Within r2SCAN+rVV10, Na3Pd8Pb5 (Pm-3m) is found to have an enthalpy of formation of -0.23 eV atom⁻¹. Rh1 Sb1 Sm1 (#62) was studied in DFT-r2SCAN, where its enthalpy of formation equals -1.11 eV atom⁻¹. Within r2SCAN+rVV10, B2 O6 Pb1 Po1 (#148) is found to have an enthalpy of formation of -1.92 eV atom⁻¹. As2 Co2 Nb1 Zr1 (#11) was studied in DFT-r2SCAN, where its enthalpy of formation equals -0.67 eV atom⁻¹. Y3Ni2Si3 (Cmcm) was studied in DFT-r2SCAN, where its enthalpy of formation equals -0.85 eV atom⁻¹. Bi2 Ca1 Ce1 O6 (#12) was studied in DFT-r2SCAN, where its enthalpy of formation equals -2.33 eV atom⁻¹. LaPtZn (Pnma) was studied in DFT-r2SCAN, where its enthalpy of formation equals -0.97 eV atom⁻¹. Within r2SCAN+D4, Cu3 Se2 Ta1 Te2 (#35) is found to have an enthalpy of formation of -0.43 eV atom⁻¹. Within DFT-r2SCAN, Ca1 Ge1 Ni1 (#62) is found to have an enthalpy of formation of -0.57 eV atom⁻¹. Within DFT-r2SCAN, Ba1 Hf2 O6 Pb1 (#38) is found to have an enthalpy of formation of -3.22 eV atom⁻¹. Within r2SCAN+rVV10, F6 Hg1 Zn2 (#60) is found to have an enthalpy of formation of -2.29 eV atom⁻¹. Within DFT-r2SCAN, CsRh2Sb2 (I4/mmm) is found to have an enthalpy of formation of -0.58 eV atom⁻¹.